Calculations on the B_Si defect in tetragonal zirconium silicate in I41/amd with DD-RSH-CAM (remark: this charge state isn't settled) yield a minimum B–O interatomic distance in charge state +3 of 1.32 Å and an off-centre displacement of the B atom at charge +3 of 0.56 Å.